Calculated properties

Task: estimate the r²SCAN+rVV10 result for SiH3(NSi2H6) adsorbed on a full inhibitor layer of (dimethylamino)trimethylsilane (bound by SiMe3(NMe2) → SiC5H14N* + ½ H2; 2.0 per nm²) on clean tungsten (110) surface (surface cell area 1.48 nm²) (remark: the inhibitors move aside, over an unknown barrier).
Answer: minimum Si(molecule)–W(surface) distance 2.47 Å, height of the precursor Si atom above the topmost heavy atom of the undisturbed layer -3.0 Å and adsorbate net charge from Bader analysis -0.94 e